Computed values

formula, symmetry, method, result
Hf3PtS8, P-3m1, PET-MAD-S 1.6+D3(BJ) (machine-learned potential), bulk modulus 40 GPa
Al₄BP₅, R3m, PET-OMAD-S (machine-learned potential), arithmetic mean of the Voigt and Reuss shear moduli 46.26 GPa; E_Hill 118.5 GPa; elastic stiffness c11 149.6 GPa; elastic stiffness c12 58.68 GPa; elastic stiffness c13 50.72 GPa; elastic stiffness c33 195.6 GPa